Simulation summary

(103) Rh2TbGe2 surface [I4/mmm, No. 139]
functional: r2SCAN
work function: 4.34 eV

V40LiC16 [P1, No. 1], NM calculation
functional: r2SCAN
heat of formation: -0.39 eV atom⁻¹

(0001) α-Mo2ZrO8 surface
functional: r2SCAN+rVV10
E_vac − E_CBM (semilocal DFT): 5.62 eV
semilocal IP: 9.12 eV

In2Pd8S [P4/mmm, No. 123]
functional: r2SCAN
heat of formation: -0.45 eV atom⁻¹

tetragonal LaVO4 [I41/amd], Zr on V's site
functional: the study of a defect (r2SCAN, along one configuration coordinate)
full width at half-maximum (FWHM) of the defect-related PL band at 300 K: 0.61 eV
defect electron-phonon coupling strength (Huang-Rhys S): 19.6

(10-12) SnTi3N2 surface [P63/mmc, No. 194]
functional: r2SCAN
surface energy: 1.30 J/m²

Al9Co2 [P21/c, No. 14]
functional: r2SCAN
G-modulus: 83 GPa
Young's modulus: 201 GPa

Ni5Si2 [Cccm, No. 66]
functional: PBEsol
atomic volume: 10.8 Å^3/atom

CdGaBO4 [Pnma], ion: Cu, by: interstitial, directions: 1
functional: HSE06 (on a learned potential's structures, which DFT didn't relax again where its forces were small, with any size correction from that potential's own relaxations, and in HSE06's lattice)
remark: here with no correction for the supercell's size
HSE06 diffusion barrier for interstitial copper along the most favourable path: 0.371 eV

MoO2 [Pnma]
functional: r2SCAN+U
magnetic moment: 0.67 μ_B/atom

Pd2NaSe3 [P-3m1, No. 164]
functional: r2SCAN+rVV10
elongation ratio of the Wulff shape: 1
flatness of the Wulff construction: 2.65
percentage area of the main crystallographic form in the equilibrium habit: 55 %
weighted surface energy of the Wulff shape: 0.542 J/m²
formation energy at a particle size of 5 nm: -0.476 eV atom⁻¹
equilibrium morphology sphericity: 0.79

Ag24(NO4)(PO4)7 [I23]
functional: r2SCANh
magnetic moment: 0.00 μ_B/atom

ZnNa2I4 [Pnma, No. 62], neutral zinc vacancy
functional: r2SCAN+rVV10
total magnetic moment change ΔM upon vacancy formation: 0.00 Bohr magnetons

Sn2Zn2Sb3As [C2, No. 5], aluminum on the tin site
functional: the study of a defect (r2SCAN+rVV10, against HSE06's band edges)
mid-gap defect formation energy in the most favourable chemical-potential limit: 0.28 eV

Sc6As5Se [C2/m], (131) surface
functional: r2SCAN
surface energy: 0.70 J/m²

La3YO [Pm-3m], (110) surface
functional: r2SCAN+rVV10
remark: perhaps lowered by a distortion
surface energy: 1.12 J/m²

diamond cubic Si [Fd-3m], P on Si's site
functional: a hydrogen-like model (on r2SCAN's band mass)
remark: a hydrogen-like estimate
HSE06 donor ionization energy: 0.03 eV
HSE06 depth of the defect's deepest level from the nearer band edge: 0.03 eV

La3IrSi2 [Pnma]
functional: r2SCAN
atomic volume: 26.2 Å^3/atom

Cu3NaSb2 [C2/m, No. 12]
functional: r2SCAN
calculated band gap: 0.00 eV

Co4Fe [R-3m, No. 166]
functional: r2SCAN
magnetic moment: 2.11 μ_B/atom
measured: Fe0.2Co0.8 (alloy): saturation moment per atom = 1.95 μB

(01-12) Co3Mn4 surface [R-3, No. 148]
functional: r2SCAN
surface energy: 2.58 J/m²

(20-21) Al7La2 surface [P-3m1, No. 164]
functional: r2SCAN
work function: 3.66 eV

Ti3FeBa2Na2Si4O18 [P1, No. 1]
functional: r2SCAN+U
remark: the magnetic order is undecided
magnetic moment: 0.13 μ_B/atom

TaV2W2Si10 [I4/mmm], (110) surface
functional: r2SCAN
work function: 4.15 eV

Sn2NiLi2 [I41/amd, No. 141]
functional: r2SCAN
G-modulus: 34 GPa
Young's modulus: 85 GPa

CdAuAg3 [P21/m, No. 11]
functional: r2SCAN
G-modulus: 28 GPa
Young's modulus: 78 GPa

MgTb2Ge2 [P4/mbm, No. 127], elements: metals
functional: PBEsol
lowest antisite pair formation energy: 2.03 eV

Sn16NiCa47O16 [Fmm2, No. 42]
functional: r2SCAN
remark: the magnetic order is undecided
magnetic moment: 0.01 μ_B/atom

C2S2F4 [Pbca, No. 61], arsenic on the sulfur site
functional: r2SCAN+rVV10, against HSE06's band edges
remark: relaxed again to a volume 10% smaller than its try's
donor transition level below the conduction band minimum: 4.24 eV
acceptor ionization energy ΔEA from the valence band edge: 3.56 eV
depth ΔE of the deepest defect level from the closer of Ec and Ev: 0.99 eV
defect PL peak position: 2.99 eV
classical carrier capture barrier ΔEb: 3.92 eV

InLa3Br3 [Pm-3m, No. 221]
functional: r2SCAN+rVV10
elongation ratio of the Wulff shape: 1
flatness of the Wulff construction: 1
weighted surface energy of the Wulff shape: 0.556 J/m²
formation energy at a particle size of 5 nm: -1.364 eV atom⁻¹

(211) RuTcZr2 surface [Fm-3m, No. 225]
functional: r2SCAN
surface energy: 2.58 J/m²

In2TiO5 [Pnma]
functional: r2SCAN
G-modulus: 81 GPa
Young's modulus: 213 GPa